Compound	Space group	System	Method	Remark	Result
film of cubic gold(100) on rhombohedral Ba2PCl(10-14)	-	-	r2SCAN+rVV10	-	shortest distance across the interface 2.53 Å; potential step due to the interface dipole 2.75 eV
Im-3m Fe(100) on I41/amd ThCl4(001)	-	-	r2SCAN+rVV10	-	shortest distance across the interface 2.56 Å; potential step due to the interface dipole -0.267 eV
hexagonal titanium(0001) deposited on trigonal SrZn2As2(0001), fit 2	-	-	r2SCAN+rVV10 with HSE06 band edges	this method failed a lab check: a barrier's change between two metals on one substrate	φBn 0.147 eV; φBp 0.941 eV
Y2Si	I4/mmm	(001) surface	r2SCAN	-	specific surface energy 1.0 J/m^2
tetragonal niobium arsenide (103) deposited on rhombohedral Ba3As2O8(01-12)	-	-	r2SCAN+rVV10 with HSE06 band edges	this method failed a lab check: a barrier's change between two metals on one substrate	φBn 2.64 eV; φBp 3.63 eV
tetragonal NbGa3(112) deposited on trigonal CaMg2As2(0001)	-	-	r2SCAN+rVV10 with HSE06 band edges	this method failed a lab check: a barrier's change between two metals on one substrate	φBn 1.05 eV; φBp 0.797 eV
monoclinic SnSbTe3	P21/m	-	r2SCAN+rVV10	-	adhesion energy per unit area on Mg(0001) calculated with r2SCAN+rVV10 1.23 J/m^2; interface energy with Mg(0001) (r2SCAN+rVV10) -0.35 J/m^2; r2SCAN+rVV10 wetting ratio with Mg(0001) 0.868
film of cubic tantalum(100) on cubic potassium chloride (100)	-	-	r2SCAN+rVV10	-	shortest distance across the interface 2.92 Å; potential step due to the interface dipole 2.26 eV
In0.25Ga0.75As/In0.1875Al0.3125Ga0.5As0.4375P0.5625 on In0.25Al0.75As(001)	-	-	HSE06+SOC	-	CBM of In0.1875Al0.3125Ga0.5As0.4375P0.5625 relative to In0.25Ga0.75As 0.572 eV; VBM of In0.25Ga0.75As relative to In0.1875Al0.3125Ga0.5As0.4375P0.5625 0.299 eV; computed band gap of In0.25Ga0.75As 0.860 eV; computed band gap of In0.1875Al0.3125Ga0.5As0.4375P0.5625 1.73 eV
film of orthorhombic Pd3Te2(110) on tungsten(111) (Im-3m), fit 3	-	-	r2SCAN+rVV10	-	work of separation W_sep 3.59 J/m^2; shortest distance across the interface 2.60 Å; work function of Pd3Te2 minus that of W 0.697 eV
film of tetragonal iron platinum (001) on cubic gallium arsenide (110)	-	-	r2SCAN+rVV10	this method failed a lab check: work of separation	work of separation W_sep 2.47 J/m^2
rhombohedral thallium(I) oxide (0001)/rhombohedral RbErS2(0001) heterojunction	-	-	r2SCAN+rVV10 with HSE06 band edges	4f levels left out	VBM of Tl2O relative to RbErS2 -0.909 eV; CBM of Tl2O relative to RbErS2 -3.11 eV
film of monoclinic vanadium tetrasulfide (11-1) on hexagonal BaAgSb(11-20)	-	-	r2SCAN+rVV10	-	work of separation W_sep 0.670 J/m^2; shortest distance across the interface 2.42 Å; potential step due to the interface dipole 1.12 eV
cubic nickel monoaluminide (110) deposited on cubic rubidium telluride (110), fit 2	-	-	r2SCAN+rVV10 with HSE06 band edges	this method failed a lab check: a barrier's change between two metals on one substrate	φBn 0.701 eV; φBp 1.82 eV
lead(001) coating on ζ-Fe2N-structured ditungsten carbide (101)	-	-	r2SCAN+rVV10	-	work of separation W_sep 1.94 J/m^2; effective work of adhesion min(W_sep, 2γ_metal) 0.933 J/m^2; equilibrium contact angle 0 °; interfacial separation 1.94 Å
tantalum(110) coating on BaO-terminated cubic perovskite-structured barium zirconate (001)	-	-	r2SCAN+rVV10	-	interfacial separation 2.44 Å
Pm-3m ScPt(110) on Fm-3m CeO2(111)	-	-	r2SCAN+rVV10	-	shortest distance across the interface 1.96 Å; potential step due to the interface dipole -0.796 eV
Pa-3 PdAs2(100) on Fm-3m NiO(100)	-	-	r2SCAN+rVV10	this method failed a lab check: work of separation	work of separation W_sep 1.08 J/m^2
trigonal Ti6O(10-10) deposited on monoclinic zinc tungstate (010)	-	-	r2SCAN+rVV10 with HSE06 band edges	this method failed a lab check: a barrier's change between two metals on one substrate	φBn 0.341 eV; φBp 4.01 eV
tetragonal NaBiF4	P4/mmm	-	r2SCAN	-	bulk elastic modulus 67 GPa
film of orthorhombic indium monosulfide (010) on tetragonal AlInP2(100) [zincblende (110)]	-	-	r2SCAN+rVV10	-	work of separation W_sep 1.40 J/m^2; shortest distance across the interface 2.23 Å; potential step due to the interface dipole 1.02 eV
film of hexagonal titanium aluminum carbide 312 (0001) on hexagonal LaZn5(10-10), fit 2	-	-	r2SCAN+rVV10	-	work of separation W_sep 3.32 J/m^2; shortest distance across the interface 2.58 Å; work function of Ti3AlC2 minus that of LaZn5 0.542 eV
RhRu on amorphous SiO2	-	-	r2SCAN with HSE06 band edges	a learned potential made the glass; doubtful	φBp 4.91 eV
BL Nb3GeTe6	-	-	r2SCAN+rVV10	this method failed a lab check: work of separation	ideal work of separation 0.360 J/m^2